First-principles data

gaseous tris(acetylacetonato)iridium (Ir(acac)3), Ir atom (bonded to 6 O), free gas-phase molecule
functional: r²SCAN+rVV10
bond length d(Ir-O): 2.00 Å

p(2×2)-O/Ir(111) (0.25 ML, fcc hollow), surface Ir atom (bonded to O and 9 Ir, and to In of the adsorbate; 1.2 Å below the adsorbate-free surface's top heavy atom; one of 3 alike) beside reacted InMe3 (split into CH3In (on Ir) and 2 × CH3 (on Ir)), at a coverage of 0.98/nm²
functional: r²SCAN+rVV10
remark: other products may be lower
bond length d(Ir-O): 2.07 Å
minimum Ir–Ir bond length: 2.69 Å
d_max(Ir–Ir): 2.78 Å
Ir(surface)-In(adsorbate) bond distance: 2.69 Å